DFT results

[r2SCAN+rVV10] Ge2Pb9C [P3m1] (remark: doubtful: it includes the strain energy of another functional's geometry): E_form = 0.6 eV per atom